Simulation summary

ωB97M-V//ωB97X-D3(BJ) predicts that dissociative ionization of gas-phase BCl₂(NSi₂H₆) by electron impact to give BCl(NSi₂H₆)⁺ + Cl + 2e⁻ (remark: not checked against measurements) has a minimum energy thermochemically required for the reaction at 0 K of 11.29 eV. rev-vdW-DF2//r2SCAN+rVV10 predicts that trisilylamine adsorbed on bare amorphous InGaZnO4 (coverage 0.86 per nm², reacted: split into Si3NH8 (on O and Zn) and H (on Ga), 1 Si-H bond opened) (remark: not checked against measurements; one small patch, and a learned potential made the glass; other products may be lower) has a reactive chemisorption energy, gas-phase reference (negative = exothermic) of -2.56 eV. r2SCAN+rVV10//rev-vdW-DF2 gives Rh(CH₂CHCH₂)₃ on the (111) surface of rhodium (remark: the same calculation in rev-vdW-DF2 missed its lab check on binding energies; the slab's lower magnetic state isn't used) an adsorption free energy in the harmonic approximation at 200 °C and 10 Pa of -0.31 eV, an adsorption free energy in the harmonic approximation at 300 °C and 10 Pa of -0.04 eV and an adsorption free energy in the harmonic approximation at 400 °C and 10 Pa of 0.23 eV. r²SCAN predicts that nitrogen in an interstitial position in Pd (palladium) [Fm3̄m] (alternative low-energy site, N coordinated by 6 Pd, 1.96 Å from the nearest ideal Pd position) (remark: run without spin, though r2SCAN would give the crystal moments) has a shortest N-Pd interatomic distance of 2.03 Å. RPBE//r2SCAN+rVV10 gives the reaction Zr* + 4 F* + 2 HCl(g) → ZrF2Cl2(g) + 2 HF(g) at the added Zr atom (originally bonded to 6 F) on (100) surface of β-ZrF₄ with one ZrF₄ unit added (1.54 nm² slab cell) (remark: r2SCAN+rVV10 missed its lab check on which materials etch) a ΔE_rxn per atom removed (overall reaction) of 0.27 eV. r2SCAN ΔSCF on HSE06 geometries predicts that an O atom (bonded to 1 Si at 1.64 Å and 2 In at 2.07 to 2.15 Å; at the interface) in a stack of a-SiO₂/a-InGaZnO₄ stack (remark: atoms' shifts narrowly missed their lab check; one small model of the interface) has an O 1s chemical shift from the average binding energy in the bulk-like region of the amorphous InGaZnO₄ of 1.04 eV. optB86b-vdW predicts that 3L InSe (AbbA BccB CaaC) (atomic planes listed from the bottom, A/B/C for anions and a/b/c for cations) (remark: not checked against measurements) has an E_v vs. top-surface vacuum level of -5.684 eV and a CBM energy referenced to the top-surface vacuum level of -4.888 eV. GGA-PBEsol gives the solute Ag on the (111) surface of Ni [Fm-3m] (unreconstructed, with the A step (close-packed, with a square microfacet), on the vicinal (557) surface with terraces 12.0 Å wide, one Ag per 7.3 Å of step, with Ag as an adatom on the terrace, in an fcc hollow) a height relative to the unrelaxed terrace of 2.04 Å and a shortest Ag-Ni interatomic distance of 2.53 Å. HSE gives a gallium-on-lithium substitution in rhombohedral lithium niobate [R3c] a nearest-neighbour distance d_NN of Ga (neighbour: O), charge +2 of 1.95 Å, a Ga dopant offset from the lattice site at q = +2 of 0.10 Å, a nearest-neighbour distance d_NN of Ga (neighbour: O), charge +1 of 1.95 Å and a Ga dopant offset from the lattice site at q = +1 of 0.11 Å. HSE06 ΔSCF on r2SCAN geometries predicts that a carbon-on-oxygen substitution in monoclinic hafnium oxide (charge -2, on the O site with 4 Hf at 2.14 to 2.25 Å, atom: C with 4 Hf at 2.10 to 2.15 Å and 2 O at 2.63 to 2.68 Å, part of the defect) (remark: such values missed their lab check) has a C 1s binding energy minus that of interstitial carbon in charge state +4 of -12.58 eV. ωB97M-V without VV10//ωB97X-D3(BJ) gives gaseous InO (name: indium monoxide) a total dipole moment of 2.94 D. ωB97M-V//ωB97X-D3(BJ) gives gaseous MoH (name: molybdenum monohydride) (remark: a ground state's spin is unsure) a change in anion energy upon geometry optimization from the neutral structure of -0.01 eV. HSE predicts that C on N's site next to C on N's site in Si2N2O [Cmc21] (charge +1, spin 1/2, about C1 symmetry, nucleus: C with 3 Si at 1.84 to 1.86 Å, part of the defect, 2.68 Å from the atom with the most spin) (remark: this charge is never the stable one) has a smallest-magnitude principal component of the carbon-13 HFC tensor of -3.18 MHz, a middle principal component of the carbon-13 HFC tensor (ordered by magnitude) of -5.74 MHz, a largest-magnitude principal value of the ¹³C hyperfine tensor of 39.6 MHz and a core contribution to A_iso(¹³C) of -14.2 MHz. r2SCAN + Boltzmann transport predicts that Ta₃AlC₂ MAX phase (remark: this method missed its lab check) has a phonon-limited electrical resistivity along a at 673 K of 63.6 uOhm cm, an electrical resistivity due to phonon scattering at 673 K, current along c of 92.0 uOhm cm and a phonon-limited electrical resistivity at 673 K, averaged over directions of 70.9 uOhm cm. HSE gives a complex of an arsenic substitutional and the vacancy in Si (silicon) (N↑ − N↓ equivalent to 0 μB at q = +1 and 1 μB at q = 0) a generalised configuration coordinate offset ΔQ between the +1 and 0 charge states of 1.73 amu^½ Å and a largest atomic displacement between the +1 and 0 charge states of 0.23 Å. RPBE ΔSCF on r2SCAN+rVV10 geometries predicts that a C atom (in C4F4; bonded to 2 F and C) of reacted hexafluorobutadiene (split into 2 × F (on Al) and C4F4 (on Al and Ni)) on pristine NiAl (110) facet (1.08 nm⁻² coverage) (remark: not checked against measurements; other products may be lower) has a C 1s binding energy shift with respect to C bound to 2 F and another C in gaseous C₄F₆ (adsorbate-free surface's work function added) of -3.29 eV. r²SCAN predicts that interstitial fluorine (Fᵢ) diffusion in RuSi (ruthenium monosilicide) [Pm3̄m] (at the highest-energy saddle point for 3D diffusion, F coordinated by 1 Si and 2 Ru) (remark: rough, from a coarse k-mesh) has a trace of the relaxation volume tensor of 16.4 Å^3. transition-state theory on rev-vdW-DF2//r2SCAN+rVV10 predicts that the reaction HfCl4 → HfCl3* + Cl* at a full inhibitor layer of hexanethiol (bound by HexSH → C6H13S* + ½ H2; 5.7 per nm²), less one molecule per cell, on clean Ru(0001) surface (10 Pa gas pressure, 1.57 nm² cell) (remark: not checked against measurements; from a constrained structure, not a true saddle; the inhibitors move aside, over an unknown barrier; the top may be a constrained point on the way into the layer; with estimated vibrations) has a base-10 logarithm of the unimolecular rate constant from the adsorbed state in s⁻¹ at 250 °C of 0.0. rev-vdW-DF2 gives the S adatom on Ir(100) (1.7 S/nm², most stable site) (remark: the real surface reconstructs, unlike this one) a vertical position of S above the clean surface's outermost atoms of 1.47 Å, a distance from the sulfur atom to its nearest iridium neighbor of 2.42 Å and a Bader effective charge of S of -0.25 e. HSE gives As on Si's site next to Mg on Si's site in alpha-quartz SiO2 [P3221] (charge 0, spin 1/2, about C1 symmetry, nucleus: Mg with 4 O at 1.81 to 1.92 Å, part of the defect, 1.9 Å from the atom with the most spin) (remark: HSE06, which gave the structure, may spread the hole too far; the isotropic part lacks core polarization) a ²⁵Mg principal hyperfine coupling constant of smallest magnitude of 4.29 MHz, a ²⁵Mg principal hyperfine coupling constant of intermediate magnitude of 4.57 MHz and a ²⁵Mg principal hyperfine coupling constant of largest magnitude of 4.91 MHz. HSE06 at r2SCAN's lattice predicts that a complex of an oxygen-on-fluorine substitution and hydrogen in an interstitial position in α-calcium fluoride (q = 0, C3v) has a H-O bond distance at the defect site of 0.958 Å and a H...F separation between the hydrogen of the defect and the closest acceptor it points towards of 2.308 Å. r2SCAN + T-matrix and Boltzmann transport predicts that a phosphorus-on-carbon substitution in 3C-silicon carbide [F4̄3m] (q = +1, n_def = 1 × 10²⁰ cm⁻³, no scattering by free carriers) (remark: this method missed its lab check on dopants that give free carriers; the defect's scattering is probably a little low) has a mean inverse phonon lifetime at 2 THz from defect-induced force-constant changes alone of 0.024 ns⁻¹, a mean inverse phonon lifetime at 3 THz from defect-induced force-constant changes alone of 0.15 ns⁻¹, a mean inverse phonon lifetime at 4 THz from defect-induced force-constant changes alone of 0.59 ns⁻¹, a mean inverse phonon lifetime at 6 THz from defect-induced force-constant changes alone of 4.8 ns⁻¹, a mean inverse phonon lifetime at 8 THz from defect-induced force-constant changes alone of 45 ns⁻¹ and a mean inverse phonon lifetime at 12 THz from defect-induced force-constant changes alone of 49 ns⁻¹. r²SCAN gives bulk GaAs (F-43m) in which 1.56% of the gallium sites are occupied by zinc (impurity density 3.4×10²⁰ cm⁻³) (periodically repeated neutral dopants, lattice constants fixed at the undoped r2SCAN values, no SOC) (remark: the same calculation in HSE06 missed its lab check) a doping-induced increase in optical bandgap of 0.265 eV, a m*_opt (holes) of 0.403 m0 and an unscreened Drude plasma energy of 1.08 eV. transition-state theory on rev-vdW-DF2//r2SCAN+rVV10 gives the reaction Ru(tmm)(CO)3 → Ru(tmm)(CO)2* + CO (Ru(tmm)(CO)3 = tricarbonyl(trimethylenemethane)ruthenium) at a full inhibitor layer of acetic acid (bound by AcOH + OH* → C2H3O2* + H2O; 4.1 per nm²) on amorphous TiO2 with 4.1 OH per nm² (1.46 nm² cell, gas at 10 Pa) (remark: not checked against measurements; an unconfirmed saddle; one patch of a glass that a learned potential made; with estimated vibrations) a lg(r_net / s⁻¹) per site, competing pathways excluded, T = 150 °C of -16.7, a lg(r_net / s⁻¹) per site, competing pathways excluded, T = 250 °C of -13.7 and a lg(r_net / s⁻¹) per site, competing pathways excluded, T = 350 °C of -11.6.